Simulation summary

compound & case & functional & Wiberg bond order from Zn to the ligand's thiol S & minimum Zn–water Wiberg bond order & Zn–H₂O Wiberg bond order (highest value) \\
\hline
aqueous [Zn(CH3S)(H2O)4]⁺ ion & distorted trigonal bipyramidal, singlet, ligand bound by 1 thiol S; ligand, in any protonation state: methanethiolate & ωB97M-V/SMD//B3LYP-D4 with no outer waters & 0.41 & 0.07 & 0.11 \\